crystal  symmetry  system  method  remark  result
wurtzite AlN  P63mc  Pt on Al's site, charge -1, spin 1, about Cs symmetry, nucleus: Al with 4 N at 1.82 to 1.90 Å, 3.04 Å from the atom with the most spin, mean of 2 alike  DD-PBE0 on HSE06 geometries  -  quadrupole coupling eQVzz/h of ²⁷Al -5.14 MHz; net spin on the atom (in its Voronoi cell) 0.012 electrons
alpha-Al₂O₃  R-3c, no. 167  Zn(Al)-C(Al) complex, charge -1, spin 1/2, about C1 symmetry, nucleus: Al with 6 O at 1.76 to 2.22 Å, 3.21 Å from the atom with the most spin  PBEsol on HSE06 geometries  -  quadrupole coupling eQVzz/h of ²⁷Al 9.26 MHz; net spin on the atom (in its Voronoi cell) 0.009 electrons
Si2N2O  Cmc21  Al on Si's site next to O on N's site, charge -1, spin 1/2, about C1 symmetry, nucleus: Al with 2 O at 1.71 to 1.74 Å and 2 N at 1.83 to 1.84 Å, part of the defect, 3.65 Å from the atom with the most spin  HSE06  this charge is never the stable one; the sign means little, as η is near 1  quadrupole coupling eQVzz/h of ²⁷Al -2.94 MHz; field-gradient asymmetry η 0.97